| Formula | Symmetry | Theory | E_f [eV per atom] |
|---|---|---|---|
| Ta2NbS6 | C2/m | r2SCAN+rVV10 | -1.19 |